Simulation summary

crystal; space group; case; method; remark; E_vac − E_VBM [eV]
β-RbSiH3; -; (110)-oriented surface, 14.0 Å film; PBEsol+D3(BJ); -; 4.12
InGaAs2; P-4m2; (100) surface, 18.7 Å film; DFT (r2SCAN); -; 5.01
ordered ZrS0.5Se1.5; -; nanosheet; hybrid DFT (HSE06); doubtful; 6.34
SrNi2P2; I4/mmm; (100) surface, 3.9 Å film; hybrid DFT (HSE06); -; 4.95
MgHgZnTe3; Cm; (010) surface, 8.9 Å film; hybrid DFT (HSE06); -; 5.83
AlCl3; #148; nanosheet, 3 layers; rev-vdW-DF2; -; 8.06
CoPSe; Pca21; (100) surface, 11.0 Å film; TM; -; 5.10
MoO2; #225; (110)-oriented surface, 8.7 Å film; hybrid DFT (HSE06); -; 4.88
LuCuO2; #166; (11-20)-oriented surface, 3.4 Å film; hybrid DFT (HSE06); -; 5.71
K2PbSnAs2; P3m1; (11-20) surface, 10.5 Å film; HISS+SOC; -; 3.82
B4PAsSb2; #160; (11-20)-oriented surface, 7.0 Å film; HISS; -; 5.77
Ga3N2P; #5; (100)-oriented surface, 5.1 Å film; DFT (r2SCAN); -; 5.72
ordered Hf0.5Zr0.25Ti0.25Se2; #10; nanosheet, 1 layer; r2SCAN+D3(BJ); -; 5.76
Cu2MoSe4; P-42m; sheet, 1 layer; LAK; -; 5.39
RbCaCl3; #161; (11-20)-oriented surface, 7.5 Å film; PBEsol+D3; -; 6.63
Ba2SrGe6; Immm; (100) surface, 4.7 Å film; DFT (PBEsol); -; 3.07